Cd5Sn3Se8 in R-3m, V_{Sn}^{×}, pure-element reservoirs, 32-atom supercell | MACE-MPA-0 (machine-learned potential) | formation energy: 0.91 eV